Simulation summary

Task: estimate the r2SCAN result for interstitial F in WO3 [P21/c] (remark: the guest may have taken a host atom's site).
Answer: F–W nearest-neighbour bond length for charge +3 2.06 Å